Q: What does r2SCAN+U give for CrNa4O4 (space group P-1, #2)?
A: The Weiss temperature is 1.8 K.

Q: What does r2SCAN+U give for UPaO4 (space group I4_1/amd, #141)?
A: The effective density of states in the valence band at 300 K is 9e+20 cm⁻³ and the splitting between the top valence band and the next same-spin band is 0.00 eV.

Task: estimate the r²SCAN result for Hf6PtZn5 (space group Immm).
Answer: Hf 5d partial density of states at the Fermi level per eV per Hf atom 1.00, Pt 5d partial density of states at the Fermi level per eV per Pt atom 1.04 and Zn 3d partial density of states at the Fermi level per eV per Zn atom 0.014

Task: estimate the HSE06 result for MgCe2Rb2Se6 (space group C2/m, #12).
Answer: calculated band gap 2.04 eV

Task: estimate the r2SCAN+U result for Mn3Mg2O8 (space group P6_3mc, #186).
Answer: electron eff. mass (ab plane) 1.4 m0 and electron mass parallel to the c-axis 1.9 m0

Q: What does r²SCAN give for SnPd9Mg2 (space group I4mm, #107)?
A: The reflectivity for light of wavelength 450 nm is 57 %, the reflectivity for light of wavelength 550 nm is 60 %, the reflectivity for light of wavelength 633 nm is 65 % and the reflectivity for light of wavelength 650 nm is 66 %.

Task: estimate the r²SCAN result for Zr3Ni8Cu (space group R3m).
Answer: calculated band gap 0.00 eV

Task: estimate the r²SCAN result for MgBiLiF6 (space group P-31c, #163).
Answer: hole eff. mass (ab plane) 2.0 m0 and hole effective mass along the c axis 1.0 m0